HSE gives a neutral v$_{\mathrm{O}}$ center (site 4 of 4) in YScGe$_2$O$_7$ in C2, #5 (33-atom cell) a maximum atomic displacement in the host lattice of 0.270 angstrom.
LDA predicts that a (010) slab of MnAlB in C2/m, #12 (4.4 Å film) (remark: doubtful: it includes the strain energy of another functional's geometry) has a surface energy of 2.89 J/m2.
r²SCAN gives a neutral Ga vacancy (site 3 of 6) in InGa6P3As4 in R3m (42-atom cell, from the pure elements) (remark: doubtful) a ΔE$_f$ of 3.76 eV.
RS-DDH gives YSeF in P21/m a theoretical largest spacing between adjacent energy levels near the Fermi level of 3.528 eV and a theoretical energy gap between occupied and unoccupied states of 3.528 eV.
MS0 predicts that a Sb$_{\mathrm{Pd}}$ center (site 2 of 2) in TiAl3-type Pd$_3$In in I4/mmm, #139 (4.17% Sb) (remark: doubtful: the average over energy may be far from the value at the Fermi level itself, and can even change the other way) has a N(E) within ~0.4 eV of E$_F$ of 0.509 states/eV per atom.
r2SCAN-L predicts that GeS$_2$ in Fdd2, #43 has a theoretical largest spacing between adjacent energy levels near the Fermi level of 2.608 eV and a theoretical energy gap between occupied and unoccupied states of 2.608 eV. As measured, GeS2 (phase not stated) has a band gap of 3.4 eV.
r²SCAN gives Co$_2$FeAl in I4/mmm, #139 an isotropic aggregate V$_S$ of 4.027 km s⁻¹ and a Debye temperature Θ$_D$ from the average sound velocity of 593.0 K.
vdW-DF-C09 predicts that a Pb$_{\mathrm{Sn}}$ center in Ba$_2$Ir$_2$BSn$_2$ in C2/m, #12 (1 in 8) has a N(E) within ~0.4 eV of E$_F$ of 0.419 states/eV per atom.
GGA-PBEsol gives chalcopyrite CdSnAs$_2$ a cell volume per atom of 27.9 Å³ per atom.
WC predicts that a Bi$_{\mathrm{Ti}}$ center (site 3 of 3) in Ti$_3$SiO$_8$ in Pm, #6 (1 in 6) has a total spin magnetic moment of the cell of 1 μ_B and a largest atomic spin magnetic moment of 0.174 μ_B.
PET-OMat-S (machine-learned potential) predicts that a neutral Sc$_{\mathrm{Ga}}$ center in Sc$_3$RhGa$_2$ in P4/mmm, #123 (24-atom cell, from the pure elements) (remark: doubtful: it relaxed to a cell whose proportions differ from the given one's by over 8%) has a ΔE$_f$ of 1.52 eV.
PBEsol+DMFT gives ZrPtNi$_4$ in F$\bar{4}$3m, #216 a maximum PM-phase persistent d-shell moment of 0.156 μ_B and a highest instantaneous on-site magnetic moment of the d electrons of 1.026 μ_B.
HSE predicts that a neutral P-on-Nb antisite (site 1 of 4) in Nb2AsP in P1 (24-atom cell) has a theoretical energy gap between occupied and unoccupied states of 0.000 eV.
r2SCAN+D3(BJ) gives a neutral S$_{\mathrm{Sn}}$ center in TiSnS$_2$Se$_2$ in P$\bar{3}$m1, #164 (54-atom cell, from the pure elements) a ΔE$_f$ of 2.08 eV.
HSE predicts that the (10-10) surface of Sr2CdO3 in P-3m1 (6.1 Å film) (remark: doubtful: the cells may differ in a second way, such as a distortion that only some of them made, so their differences needn't come from the stated change) has an electron affinity (EA) of 2.42 eV.
GGA-PBEsol gives Ir$_4$SbAs$_3$Te$_4$ in P1, #1 a cell volume per atom of 20.2 Å³ per atom.
PBEsol+D3(BJ) predicts that a (100) slab of α-cristobalite GeO$_2$ (5.0 Å film) (remark: doubtful: it includes the strain energy of another functional's geometry) has a surface energy of 0.55 J/m2.
r²SCAN predicts that A15 Cr$_3$Ir has a N(E) within ~0.4 eV of E$_F$ of 1.320 states/eV per atom.
HSE predicts that a neutral v$_{\mathrm{Te}}$ center (4-fold site) in Cu$_2$ZrSTe$_2$ in P$\bar{1}$, #2 (24-atom cell) has a theoretical largest spacing between adjacent energy levels near the Fermi level of 0.427 eV, a theoretical energy gap between occupied and unoccupied states of 0.286 eV, a total spin magnetic moment of the cell of 2 μ_B and a largest atomic spin magnetic moment of 0.605 μ_B.
r²SCAN gives Mg substituting for In in CuIn2Bi2 in C2/c (1 in 12) a substitution energy E$_{sub}$ of -0.34 eV.
MACE-MPA-0 (machine-learned potential) predicts that a neutral P interstitial in In7GaP4As4 in Pmm2 (32-atom cell, from the pure elements) has a ΔE$_f$ of 1.92 eV.
rMS-RPBEl predicts that a neutral O$_{\mathrm{i}}$ center in gillardite (H$_6$Cu$_3$NiO$_6$Cl$_2$) (36-atom cell, from the pure elements) (remark: doubtful: it includes the strain energy of another functional's geometry) has a ΔE$_f$ of 1.42 eV.
rVV10 predicts that a sheet of InGa5Te4S2 in Cm (1 layer) has a hole effective mass (harmonic mean over directions) of 0.307 m₀.
HSE gives CsSnSe$_3$ in P$\bar{1}$, #2 a cell volume per atom of 37.5 Å³ per atom.
LDA gives CrNi$_2$ in I4/mmm, #139 an E$_{form}$ of -0.05 eV atom⁻¹.
optPBE-vdW gives an In$_{\mathrm{Al}}$ center (site 2 of 2) in D022 NbAl$_3$ (6.67% In) a N(E) within ~0.4 eV of E$_F$ of 0.191 states/eV per atom.
r2SCAN+rVV10 gives a (110) slab of TaNiAl$_2$ in P4/mmm, #123 (6.0 Å film) a N(E) within ~0.2 eV of E$_F$ of 0.612 states/eV per atom.
WC gives a neutral v$_{\mathrm{K}}$ center in KLaFe$_2$O$_6$ in P4/mmm, #123 (40-atom cell, from the pure elements) (remark: doubtful: it includes the strain energy of another functional's geometry) a ΔE$_f$ of 4.40 eV.
GGA-PBEsol predicts that a (111) slab of Fe in Fm$\bar{3}$m, #225 (11.8 Å film) (remark: doubtful) has a surface energy of 2.96 J/m2. When Fe (phase not stated) is measured, the mean surface energy is 2.1 J/m² (generally measured just below melting point).
r²SCAN predicts that a neutral v$_{\mathrm{Sc}}$ center (next to 8 Mg and 6 Sc) in CaMg$_5$Sc$_4$ in P4/mmm, #123 (40-atom cell) has a N(E) within ~0.4 eV of E$_F$ of 0.982 states/eV per atom.
HSE gives the (100) surface of ScAl2Si in I-4m2 (7.7 Å film) a N(E) within ~0.2 eV of E$_F$ of 0.403 states/eV per atom.
PET-MAD-S 1.6 (machine-learned potential) predicts that Na substituting for Sn in D019 Ti3Sn in P63/mmc (1 in 6) has a substitution energy E$_{sub}$ of 4.14 eV.